{"formula": "parallel-stacked ZrS2 (top)/GaSe (bottom) bilayer in the AbbA CaB configuration", "case": "sites labeled bottom to top, uppercase for anions and lowercase for cations, strained to the same lattice parameter", "xc": "HSE06 on r²SCAN+rVV10 geometries", "remark": "not checked against measurements", "valence band edge vs. the vacuum level above the top surface (at 0.17 of the way along Γ→K) [eV]": -6.276, "share of the VBM partial charge density in layer 1 from the bottom [%]": 92, "share of the VBM partial charge density in layer 2 from the bottom [%]": 8, "conduction band edge at M with respect to the vacuum level above the slab [eV]": -5.045, "contribution of layer 1 from the bottom to the conduction band minimum [%]": 1, "contribution of layer 2 from the bottom to the conduction band minimum [%]": 99}
{"formula": "AbbA CbA structure of the antiparallel (AP) bilayer with HfSe2 above GaSe", "case": "sites labeled bottom to top, uppercase for anions and lowercase for cations, strained to the same lattice parameter", "xc": "optB86b-vdW", "remark": "not checked against measurements", "valence band edge referenced to the upper vacuum level [eV]": -5.701, "E_CBM − E_vac (top side) [eV]": -5.143}
{"formula": "a parallel bilayer of MoSe2 in AbA BcB stacking", "case": "under a vertical pressure of 0.5 GPa, sites lettered from the bottom, anions in capitals", "xc": "rev-vdW-DF2", "remark": "not checked against measurements", "valence band edge referenced to the upper vacuum level [eV]": -5.333, "E_CBM − E_vac (top side) [eV]": -4.205}
{"formula": "3-layer stack of H-MoTe2 in AbA CaC AcA stacking", "case": "registry given bottom first, anions in caps", "xc": "rev-vdW-DF2 with spin-orbit coupling", "remark": "not checked against measurements", "VBM at K relative to the vacuum level above [eV]": -4.897, "share of the VBM partial charge density in layer 1 from the bottom [%]": 98, "share of the VBM partial charge density in layer 2 from the bottom [%]": 2, "share of the VBM partial charge density in layer 3 from the bottom [%]": 0.00, "CBM energy at 0.60 of the distance from Γ to K, referenced to the top-surface vacuum level [eV]": -4.103, "contribution of layer 1 from the bottom to the conduction band minimum [%]": 16}
{"formula": "a 3-layer stack of WS2 in AbA CaC AbA stacking", "case": "sites lettered from the bottom, anions in capitals", "xc": "optB86b-vdW", "remark": "not checked against measurements", "valence band edge referenced to the upper vacuum level [eV]": -5.433, "E_CBM − E_vac (top side) [eV]": -4.183}
{"formula": "two-dimensional CuInP2S6 monolayer of the CuInP2S6 type", "case": "+4% in-plane biaxial strain, relaxation started from the polar phase, upward polarization", "xc": "r2SCAN", "remark": "not checked against measurements", "valence band edge referenced to the upper vacuum level [eV]": -6.156, "E_CBM − E_vac (top side) [eV]": -4.564}
{"formula": "5-layer stack of WSe2 in AbA BcB CbC BaB AcA stacking", "case": "registry given bottom first, anions in caps", "xc": "r²SCAN+rVV10", "remark": "not checked against measurements", "E_VBM(Γ) − E_vac (top side) [eV]": -5.139, "share of the VBM partial charge density in layer 1 from the bottom [%]": 2, "share of the VBM partial charge density in layer 2 from the bottom [%]": 12, "share of the VBM partial charge density in layer 3 from the bottom [%]": 31, "share of the VBM partial charge density in layer 4 from the bottom [%]": 41, "share of the VBM partial charge density in layer 5 from the bottom [%]": 14}
{"formula": "monolayer HfS2 on a polar monolayer of CuInP2S6", "case": "√3×√3 on 1×1 cells, rotated by 30°, the polar layer strained to fit, the polar layer's dipole towards HfS2, which lies on its side with the Cu", "xc": "r²SCAN+rVV10", "remark": "not checked against measurements", "valence band maximum relative to the vacuum above (at K in the supercell's folded zone) [eV]": -6.149, "share of the VBM partial charge density in layer 1 from the bottom [%]": 100, "share of the VBM partial charge density in layer 2 from the bottom [%]": 0.00, "conduction band minimum relative to the vacuum above (at M in the supercell's folded zone) [eV]": -5.122, "contribution of layer 1 from the bottom to the conduction band minimum [%]": 2, "contribution of layer 2 from the bottom to the conduction band minimum [%]": 98}